Calculated properties

| formula | symmetry | theory | atomic volume [Å³ per atom] |
|---|---|---|---|
| monoclinic Mo$_3$Al$_2$Si$_4$ | C2 | DFT (PBEsol) | 13.8 |